Simulation summary

At the DFT-PBEsol level, the W-Mo compound WMo$_2$ (P$\bar{3}$m1) shows a DOS within ~0.4 eV of E$_F$ of 0.583 states/eV per atom.
According to hybrid DFT (HSE06), Na4CuPdF8 (P-1) has a net spin moment of 0.1 μ_B/atom.
At the DFT (r2SCAN) level, AlIn2GaP4 (P-42m) shows a formation energy of -0.5 eV per atom.
According to SevenNet-l3i5 (machine-learned potential), Mg2Ti3SnO10 (Cm) has a formation energy of -2.7 eV per atom.
At the MACE-MPA-0 (machine-learned potential) level, Ge$_2$Mn$_6$Si$_3$SnY (P$\bar{6}$m2) shows a v$_t$ (polycrystal) of 3.414 km/s and a Debye temperature (elastic) of 460.2 K.
At the r2SCAN+D3(BJ) level, a (100) slab of AlAs$_3$In$_4$P$_2$ (I$\bar{4}$m2) (8.4 Å thin film) (remark: doubtful: it includes the strain energy of another functional's geometry) shows a surface formation energy of 0.8 J/m².
According to vdW-DF-C09, the yttrium aluminum nitride YAl$_3$N$_4$ (Cm) has a formation energy of -1.6 eV per atom.
According to PET-OMat-S (machine-learned potential), the Au-In compound AuIn$_4$ (C2/m) has a V/N of 26 Å³ per atom.
According to PBE+D3(BJ), a 2D sheet of indium vanadium selenide InVSe$_4$ (P2/m) (1-layer) has a cleavage energy E$_{cl}$ of 0.5 J/m².
According to PET-MAD-S 1.6 (machine-learned potential), the magnesium zinc tin selenide MgZnSnSe$_4$ (Aem2) has a V/N of 27 Å³ per atom.
At the DFT (LDA) level, Ge on the C site (next to 1 Nb, 4 Ta and 1 Ti) in titanium tantalum niobium carbide TiTa$_2$NbC$_4$ (Cmmm) (doped with 12.5% germanium) shows a lattice parameter a of 6.379 angstrom, a b lattice parameter of 8.936 angstrom, a cell length c of 3.191 angstrom, a mean dopant–neighbour distance over the 6 closest atoms of 2.400 angstrom and a change in average atomic volume of 7.482 %.
According to DFT-PBE, the Pt-Cd-Sn compound Pt$_2$CdSn (P$\bar{6}$m2) has a lowest optical-branch frequency at the BZ center (negative for an imaginary mode) of 95.35 cm^-1.